Computed values

crystal, case, theory, remark, "S 2p3/2 binding energy (referenced to the vacuum level of the adsorbate-free surface, calibrated to one measured line) [eV]"
clean amorphous HfO2 surface, "S atom (in SH; bonded to H, and to Hf of the surface; accepting an H bond from O) of reacted H2S (split into SH (on Hf) and H (on O)), θ = 0.84 nm⁻²", HSE06 ΔSCF on r2SCAN+rVV10 geometries, "its lab check passed, but had no case like this; one small patch, and a learned potential made the glass; other products may be lower", 166.93